First-principles data

Task: estimate the r²SCAN result for a Ga atom (bonded to 5 O; 3.79 Å from the defect) at interstitial H (charge +1; as a hydroxyl; nearest metals Ga at 2.3 Å, Ga at 2.4 Å, Ga at 2.7 Å, Ga at 2.7 Å and Ga at 3.0 Å) in amorphous Ga2O3 (a-Ga2O3) (remark: not checked against measurements; a learned potential made the glass; without the cell's charged background, about 0.2 eV higher per unit of positive charge; with the core hole its sign may differ).
Answer: Ga 1s binding energy shift in the initial-state approximation, relative to the Ga mean in the pristine film 0.20 eV and Ga 1s binding energy shift without final-state effects, relative to the same atom in the absence of the defect 0.05 eV

Q: What does r²SCAN give for a Ga atom (bonded to 4 O; 3.29 Å from the defect) at an O vacancy with one H 2.2 Å away (charge -1; as H on metal; the missing O was bonded to 1 Ga and 3 Zn; the metals nearest to the vacant site are Ga at 1.5 Å, Zn at 1.7 Å, Zn at 1.8 Å, Zn at 2.0 Å and Ga at 3.3 Å) in amorphous Ga-Zn-O with Ga:Zn = 1:1 (remark: not checked against measurements; a learned potential made the glass; metals trap two of the electrons; without the cell's charged background, about 0.2 eV higher per unit of positive charge; with the core hole its sign may differ)?
A: The Ga 1s binding energy shift in the initial-state approximation, relative to the Ga mean in the pristine film is -0.11 eV and the Ga 1s binding energy shift without final-state effects, relative to the same atom in the absence of the defect is 0.20 eV.

Task: estimate the r²SCAN result for a Ga atom (bonded to 4 O; 2.60 Å from the defect) at interstitial H (charge -1; as a hydroxyl; nearest metals Zn at 2.4 Å, Ga at 2.4 Å, Ga at 2.4 Å, Zn at 2.5 Å and Ga at 2.6 Å) in amorphous Ga-Zn-O with Ga:Zn = 2:1 (remark: not checked against measurements; a learned potential made the glass; metals trap two of the electrons; includes a lasting rearrangement of the glass; without the cell's charged background, about 0.2 eV higher per unit of positive charge; with the core hole its sign may differ).
Answer: Ga 1s binding energy shift in the initial-state approximation, relative to the Ga mean in the pristine film -0.40 eV and Ga 1s binding energy shift without final-state effects, relative to the same atom in the absence of the defect -0.07 eV

Q: What does r²SCAN give for a Ga atom (bonded to 5 O; 3.73 Å from the defect) at interstitial H (charge +1; as a hydroxyl; nearest metals Ga at 2.5 Å, Ga at 2.5 Å, Ga at 2.8 Å, Zn at 3.1 Å and Zn at 3.3 Å) in amorphous Ga-Zn-O with Ga:Zn = 5:1 (remark: not checked against measurements; a learned potential made the glass; without the cell's charged background, about 0.2 eV higher per unit of positive charge; with the core hole its sign may differ)?
A: The Ga 1s binding energy shift in the initial-state approximation, relative to the Ga mean in the pristine film is 0.21 eV and the Ga 1s binding energy shift without final-state effects, relative to the same atom in the absence of the defect is 0.10 eV.

Task: estimate the r²SCAN result for a Ga atom (bonded to 4 O; to 5 O without the defect; 3.16 Å from the defect) at an O vacancy with one H 2.9 Å away (charge -1; as H on metal; the missing O was bonded to 2 In and 2 Ga; the metals nearest to the vacant site are Zn at 0.9 Å, In at 2.2 Å, In at 2.4 Å, Ga at 2.6 Å and Zn at 3.4 Å) in amorphous In-Ga-Zn oxide (In:Ga:Zn = 2:3:1) (remark: not checked against measurements; a learned potential made the glass; metals trap two of the electrons, and in HSE06 such forms are almost never as stable as charge +1; without the cell's charged background, about 0.2 eV higher per unit of positive charge; with the core hole its sign may differ).
Answer: Ga 1s binding energy shift in the initial-state approximation, relative to the Ga mean in the pristine film 0.22 eV and Ga 1s binding energy shift without final-state effects, relative to the same atom in the absence of the defect 0.19 eV

Q: What does r²SCAN give for a Ga atom (bonded to 4 O; 3.20 Å from the defect) at an O vacancy (charge +2; the missing O was bonded to 3 Ga; nearest metals Ga at 2.1 Å, Ga at 2.5 Å, Ga at 2.8 Å, Ga at 3.1 Å and Ga at 3.2 Å) in amorphous In-Ga oxide (In:Ga = 1:5) (remark: not checked against measurements; a learned potential made the glass; without the cell's charged background, about 0.2 eV higher per unit of positive charge; with the core hole its sign may differ)?
A: The Ga 1s binding energy shift in the initial-state approximation, relative to the Ga mean in the pristine film is 0.36 eV and the Ga 1s binding energy shift without final-state effects, relative to the same atom in the absence of the defect is -0.01 eV.

Task: estimate the r²SCAN result for a Ga atom (with a share of the trapped electrons; neighbours O at 1.87, 1.99 and 2.07 Å; nearest metal In at 2.62 Å; 1.78 Å from the defect) at an O vacancy holding one H (charge -1; as H on metal; the missing O was bonded to 2 In and 1 Ga; nearest metals In at 1.6 Å, Ga at 1.8 Å, In at 2.5 Å, Ga at 3.1 Å and Ga at 3.3 Å) in amorphous In-Ga-O with In:Ga = 1:2 (remark: not checked against measurements; a learned potential made the glass; metals trap two of the electrons, and in HSE06 such forms are almost never as stable as charge +1; without the cell's charged background, about 0.2 eV higher per unit of positive charge; with the core hole its sign may differ).
Answer: Ga 1s binding energy shift in the initial-state approximation, relative to the Ga mean in the pristine film 0.22 eV and Ga 1s binding energy shift without final-state effects, relative to the same atom in the absence of the defect -0.10 eV

Task: estimate the r²SCAN result for a Ga atom (bonded to 4 O; 3.35 Å from the defect) at an O vacancy with one H 2.1 Å away (charge -1; as H on metal; the missing O was bonded to 3 Ga; the metals nearest to the vacant site are Ga at 1.7 Å, In at 1.7 Å, Ga at 2.7 Å, Ga at 3.3 Å and Ga at 3.4 Å) in amorphous In-Ga oxide (In:Ga = 1:1) (remark: not checked against measurements; a learned potential made the glass; metals trap two of the electrons, and in HSE06 such forms are almost never as stable as charge +1; includes a lasting rearrangement of the glass; without the cell's charged background, about 0.2 eV higher per unit of positive charge; with the core hole its sign may differ).
Answer: Ga 1s binding energy shift in the initial-state approximation, relative to the Ga mean in the pristine film 0.19 eV and Ga 1s binding energy shift without final-state effects, relative to the same atom in the absence of the defect 0.17 eV